low cristobalite (silica) by MACE-MPA-0 (machine-learned potential) -> ΔE relative to P1 -39.29 meV per atom